[DFT (r2SCAN)] ScHo6Se8 in Fm-3m, #225: bulk modulus B = 79 GPa